When the second transition state in the aqueous oxidation of the Si-Si bond of SiH2-SiH2 in the ring SiH2(SiH2)4 (a cluster model of amorphous silicon) by HO2⁻ (3 further explicit waters, etchant at 1 mol/L, multistep oxidation; at this point: Si-O forms, Si-Si breaks, O-O breaks and H transfer) is calculated with B3LYP-D4/C-PCM, the r(Si–Si_leaving) is 2.466 Å and the magnitude of the imaginary frequency ν‡ is 488 cm-1.
When the H_i–F_i complex in bixbyite In2O3 (Ia-3) (charge +1, spin 1/2, about C1 symmetry, nucleus: H with 1 O at 0.98 Å, part of the defect, 7.44 Å from the atom with the most spin) is calculated with r²SCAN on HSE06 geometries (remark: the defect's images may have set the spin's place), the ¹H isotropic hyperfine coupling constant is -0.06 MHz, the electron–nuclear dipolar coupling A_dip of ¹H (A∥ = A_iso + 2A_dip) is 0.40 MHz and the N↑ − N↓ in the atom's Voronoi cell is 0.000 electrons.
We ran r²SCAN+rVV10 on Si2Cl6 adsorbed on hydroxylated m-HfO2(-111), 2.3 terminal + 2.3 bridging OH nm⁻² (coverage 0.76 × 10¹⁴ cm⁻², molecular state) (remark: partly dissociated, with a bond stretched by over 18%; at best metastable, as a reacted form is lower in r2SCAN+rVV10) and found that its deformation energy of the surface is 3.30 eV, its ΔE_def of the adsorbate is 4.04 eV, its adsorbate-surface interaction energy E_int at the adsorbed geometry is -9.31 eV and its adsorption energy contribution from nonlocal vdW correlation is -0.74 eV.
When the asymmetric 64° grain boundary (8 -9 1 12)/(3 2 -5 -18) in hcp Ru is calculated with DFT-PBEsol (remark: not checked against measurements), the GBE is 2.25 J/m^2.
We ran r²SCAN+rVV10 on polar orthorhombic (Pca21) ZrO2 with Sc on 3.12% of the cation sites and Nb on 3.12% of the cation sites (stress-free, one quasi-random Zr30ScNbO64 cell, uniform polarization reversal with oxygen crossing the cation planes, through Pbcm) (remark: this method missed its lab check; real films switch at far lower fields) and found that its ideal coercive field from the steepest point of the switching energy profile, forward is 13.6 MV/cm and its ideal coercive field from the steepest point of the switching energy profile, backward is 13.6 MV/cm.
We ran r²SCAN ΔSCF on r²SCAN+rVV10 geometries on a C atom (in C11H13Hf; bonded to H, 2 C and Hf; one of 10 alike) of reacted HfCp2Me2 (split into C11H13Hf (on O) and CH3 (on Si)) on dehydrated amorphous SiO2 with strained, exposed Si sites and 1.4 free OH/nm² (adsorbate coverage of 0.69 per nm²) (remark: not checked against measurements; one small patch, and a learned potential made the glass; the surface is metastable, as it has a lower form; other products may be lower) and found that its core-level C 1s binding-energy shift (relative to C bonded to H, 2 C and Hf in gaseous HfCp2Me2) is 0.08 eV, its initial-state part of the C 1s shift (relative to C bonded to H, 2 C and Hf in gaseous HfCp2Me2) is 0.61 eV and its final-state (screening) part of the C 1s shift (relative to C bonded to H, 2 C and Hf in gaseous HfCp2Me2) is -0.53 eV.
When the aqueous conversion of [Mn(C3H4N2)(H2O)5]²⁺ (octahedral, sextet, ligand bound by 1 ring N, protonated at ring N) to [Mn(C3H4N2)(H2O)4]²⁺ (trigonal bipyramidal, sextet, ligand bound by 1 ring N, protonated at ring N) (balanced by liquid water; ligand, in any protonation state: pyrazole) is calculated with ωB97M-V/SMD//B3LYP-D4 with no outer waters (remark: not checked against measurements), the ΔG° at 25 °C is 18.9 kJ mol⁻¹.
We ran HSE06 + transition-state theory with a kT/h prefactor on V_N near the SiO2/GaN interface on the polar faces of GaN (1.3 Å into the GaN from interface 1, the Ga face, (0001), of GaN against SiO2, total charge +1, reaction: the N vacancy + H2 → 2 H on its cations) (remark: one path at one site in one model; not checked against measurements) and found that its log10 of the ZPE-corrected forward rate constant in s⁻¹ at 125 °C is -3.8, its log10 of the ZPE-corrected forward rate constant in s⁻¹ at 400 °C is 3.3, its log10 of the ZPE-corrected reverse rate constant in s⁻¹ at 125 °C is -11.4 and its log10 of the ZPE-corrected reverse rate constant in s⁻¹ at 400 °C is -1.3.
When (cyclopentadienyl)tris(dimethylamido)hafnium adsorbed on a full inhibitor layer of iodoethane (bound by EtI → C2H4* + I* + ½ H2; 2.7 per nm²) on bare W(110) surface (supercell area of 1.48 nm²) is calculated with r²SCAN+rVV10, the nearest-neighbor distance from the molecule's H to inhibitor I is 3.03 Å, the Hf height of the precursor above the pristine layer's top heavy atom is 4.0 Å and the net Bader charge on the adsorbed molecule is -0.02 e.
We ran PW6B95-D3(BJ)//ωB97X-D3(BJ) on the gas-phase reaction Al(CH3CH(CH3)O)(CH3)2 + HOSiH2OSiH2OH → Al(OSiH2OSiH2OH)(CH3)2 + CH3CH(CH3)OH (second reactant: a molecular model of a pair of neighbouring silanols; surface modeled: silica) (remark: not checked against measurements; the new group bends back onto the metal, which a surface may not allow) and found that its H(products) − H(reactants) at 298 K is -83.5 kJ mol⁻¹.
When an isolated pair of neutral Be and Au atoms (lowest electronic state found, spin-unrestricted) is calculated with scalar-relativistic r²SCAN, the twice the total spin projection (2S_z) at 0.15 Å is 3, the twice the total spin projection (2S_z) at 0.2 Å is 3, the twice the total spin projection (2S_z) at 0.25 Å is 3, the twice the total spin projection (2S_z) at 0.3 Å is 1, the twice the total spin projection (2S_z) at 0.35 Å is 1 and the twice the total spin projection (2S_z) at 0.4 Å is 1.
We ran DFT-HSE06 on the O_i–O_i complex in indium gallium zinc oxide (InGaZnO4) (P2/m) (cation-ordered cell, minimum-energy defect configuration for every charge state) (remark: the pair may not be bound; not checked against measurements) and found that its defect relaxation volume for q = 0 is 19.2 Å3, its slope of the defect formation energy versus biaxial strain in the (001) plane (tensile positive) for charge state 0 is -286 meV/% and its strain derivative of the defect formation energy under uniaxial tension along [100], charge state 0 is -58 meV/%.
We ran transition-state theory with Eckart tunneling on ωB97M-V//ωB97X-D3(BJ) on the gas-phase ligand exchange Ru(EtCp)(dmpd) + Al(CH3)3 → Ru(dmpd)(CH3) + Al(EtCp)(CH3)2 (dmpd: 2,4-dimethylpentadienyl) (remark: not checked against measurements; in ωB97M-V at 300 °C it's limited by the products' separation, so only an upper bound) and found that its log10 of the per-collision reaction probability at 100 °C in the high-pressure limit is -33.2, its log10 of the per-collision reaction probability at 200 °C in the high-pressure limit is -25.8, its log10 of the per-collision reaction probability at 300 °C in the high-pressure limit is -21.1 and its log10 of the per-collision reaction probability at 400 °C in the high-pressure limit is -17.7.
We ran transition-state theory on HSE06-D3(BJ)//r²SCAN+rVV10 on the reaction [C2H3O2]* + MoF6 → F* + [C2H3O2]MoF5 at a full inhibitor layer of acetic acid (bound by AcOH + NH2* → C2H3O2* + NH3; 4.3 per nm²), less one molecule per cell, on amorphous Si3N4 surface with 4.3 NH2 nm⁻² and 4.3 NH nm⁻² (lateral cell area 1.16 nm², under 10 Pa of gas) (remark: not checked against measurements; a higher saddle may lie on the way; an unconfirmed saddle; its edge-sharing tetrahedra may be unusually reactive; its electronic state is in doubt; one patch of a glass that a learned potential made; the slab has a lower form; with estimated vibrations) and found that its log10[k(400 °C)/s⁻¹] for the adsorbed precursor state reacting is 1.3.
When the elementary step MoO2Cl2* + * → MoOCl2* + O* on Mo5Si3(110) with Si termination is calculated with harmonic transition-state theory on r²SCAN+rVV10//rev-vdW-DF2 (remark: the same calculation in rev-vdW-DF2 missed its lab check on barriers; the saddle has no imaginary mode on a rigid slab; the barrier may be too low, as DFT didn't follow the whole path; it probably has a faster way to split), the base-10 logarithm of the forward reaction rate constant in s⁻¹ at 200 °C is 10.3, the base-10 logarithm of the forward reaction rate constant in s⁻¹ at 300 °C is 10.8, the base-10 logarithm of the forward reaction rate constant in s⁻¹ at 400 °C is 11.1, the log₁₀(k_−1/s⁻¹), reverse step, per site with θ = 1 for each reacting adsorbate, T = 300 °C is 1.4 and the log10 of the fraction of gas-phase collisions with the surface that lead to reaction at 300 °C is 0.0.
When an In atom (bonded to 6 O at 2.08 to 2.47 Å) in amorphous mixed oxide of indium, gallium and zinc in the atomic proportions 2:2:1 (defect-free quenched configuration #1) is calculated with DFT-r2SCAN (remark: such values missed their lab check, which had only other elements; a learned potential made the glass), the ¹¹⁵In C_Q is -179 MHz and the electric field gradient asymmetry parameter is 0.72.
We ran rev-vdW-DF2 on MoCp(CO)(NO) adsorbed on Mo(110) precovered with 11.4 O per nm² (A = 1.75 nm²) (remark: the layer rearranges into a higher form than its reference, and a lower one may exist; the layer has a lower arrangement that the search missed) and found that its shortest adsorbate-surface Mo-Mo bond length is 2.71 Å, its shortest C-Mo distance (adsorbate C, surface Mo) is 2.34 Å, its shortest O-Mo distance (adsorbate O, surface Mo) is 2.14 Å, its shortest N-Mo distance (adsorbate N, surface Mo) is 1.99 Å, its max. Mo-C bond length (adsorbate) is 2.36 Å and its maximum C-C bond length within the adsorbate is 1.43 Å.
When the H_i–V_Si complex in sinoite (Si2N2O) (charge -2, spin 1/2, about C1 symmetry, nucleus: Si with 3 N at 1.63 to 1.77 Å and 1 O at 1.67 Å, 4.58 Å from the atom with the most spin) is calculated with DD-PBE0 on HSE06 geometries, the N↑ − N↓ in the atom's Voronoi cell is 0.003 electrons.
When the decomposition of surface-bound Rh(C2H5)F5 to surface-bound Rh(C2H4)F5 and hydrogen adatom on Rh(111) is calculated with optB88-vdW//rev-vdW-DF2 (remark: the same calculation in rev-vdW-DF2 missed its lab check; further bonds break past the saddle), the forward activation barrier from the adsorbed reactant is 1.01 eV.
We ran B2GP-PLYP-D3(BJ)//ωB97X-D3(BJ) on the gas-phase dissociative ionization e⁻ + SnMe3I → SnMe2I + CH3⁺ + 2 e⁻ (remark: not checked against measurements) and found that its thermochemical threshold E_th(0 K) is 12.60 eV.
When MoO2Cl2 adsorbed on a full inhibitor layer of ethanol (bound by EtOH + OH* → C2H5O* + H2O; 5.4 per nm²), less one molecule per cell, on a-Al2O3 with an OH site density of 7.2 sites/nm² (lateral cell area 1.11 nm², under 10 Pa of gas) is calculated with transition-state theory on HSE06-D3(BJ)//r²SCAN+rVV10 (remark: not checked against measurements; one patch of a glass that a learned potential made; the slab has a lower form; with estimated vibrations), the log10 θ_eq of the intact molecule at 400 °C, neglecting reactions is -7.2.
When gaseous BiCl2(NHMe) is calculated with PBE0-D3(BJ), the smallest Bi-Cl interatomic distance, central atom to ligand is 2.437 Å, the longest Bi-Cl bond length, centre to ligand is 2.465 Å, the central-atom-to-ligand Bi-N distance is 2.098 Å, the central Bi atomic charge from intrinsic atomic orbitals is 1.15 e and the QTAIM charge on the central Bi is 1.54 e.
When H3O⁺-assisted hydrolytic Si–C bond rupture in aqueous medium (Si(CH2SiH3)(OH)2-CH2SiH3 cluster for SiC or SiCO) (3 more waters included explicitly, 1 mol dm⁻³ etchant, proceeds directly with no adduct) is calculated with r²SCAN-D4/SMD//B3LYP-D4 (remark: this method missed its lab check; no saddle was found, so a constrained structure stands in for it; probably too high, as the hydronium must stay beside the bond), the Gibbs energy of the second transition state relative to the separated reactants (Si-O forms and Si-C breaks, 25 °C) is 148.1 kJ/mol.
We ran r²SCAN on HSE06 geometries on the Zn_Si–Ge_Si complex in diamond cubic Si (Fd-3m) (charge -1, spin 1/2, about Cs symmetry, nucleus: Si with 4 Si at 2.36 Å, 3.81 Å from the atom with the most spin, mean of 2 alike) (remark: sensitive to the k-mesh) and found that its N↑ − N↓ in the atom's Voronoi cell is 0.033 electrons.